Simulation summary

formula	symmetry	case	method	result
orthorhombic Mo2WTa2	Fmmm, No. 69	+0.8% uniaxial strain along [001]	PBEsol	lattice constant a 3.180 Å; lattice constant b 4.538 Å; lattice constant c 22.54 Å; density 15.06 g/cm³; mean distance to the nearest neighbour 2.734 Å; shortest distance from Mo to its first shell of neighbours 2.678 Å
PbSiBi2	R3m	-	PET-MAD-S 1.6 (machine-learned potential)	elastic constant C44 6.95 GPa
hexagonal Pb2Fe3Mn3	P-6m2, No. 187	-	PET-OMat-S (machine-learned potential)	formation energy 0.3 eV/atom
In3GaO6	R3	+1.2% shear strain between [0001] and [11-20]	HSE06@PBE	calculated smallest direct gap 2.686 eV